Within PBEsol + defect scattering theory, interstitial V in VSi2 [P6222] (remark: not checked against measurements; only the initial slope, as a whole at.% may add far less; a host atom left its site as it relaxed) is found to have an isotropic average of the dilute-limit defect resistivity per at.% of 71.3 μΩ cm per at.%.

Off-center Cl on the Zr site in tetragonal ZrAl3 [No. 139] (D0₂₃ structure) was studied in r²SCAN + defect scattering theory (remark: not checked against measurements), where its isotropic average of the dilute-limit defect resistivity per at.% equals 55.2 μΩ cm per at.%, its dρ_0,a/dc (c → 0) equals 42.7 μΩ cm per at.% and its out-of-plane (c-axis) residual resistivity per at.%, dilute limit equals 80.1 μΩ cm per at.%.

Substitutional iridium (Ir(W)) in cubic W [No. 229] was studied in LAK + defect scattering theory, where its residual resistivity increase per at.% of defects, dilute limit equals 10.2 μΩ cm per at.%.

Carbon at an interstitial site (C(i)) in tetragonal Al3Ru2 [No. 139] was studied in RPBE + defect scattering theory (remark: not checked against measurements; may not be converged with the cell's size), where its isotropic average of the dilute-limit defect resistivity per at.% equals 42.3 μΩ cm per at.%.